DFT results

## amorphous In-Zn mixed oxide with a molar In-to-Zn ratio of 1:2, O atom (bonded to 1 In and 3 Zn; 3.94 Å from the defect) at interstitial H (charge -1; as H on metal; nearest metals Zn at 1.7 Å, Zn at 2.0 Å, In at 2.0 Å, In at 2.8 Å and Zn at 3.3 Å)
HSE06 on r2SCAN geometries results
remark: such values missed their lab check; a learned potential made the glass; it may ionize in a larger cell; usually not the lowest form at this charge
electric quadrupole coupling constant C_Q of the O-17 nucleus: 1.97 MHz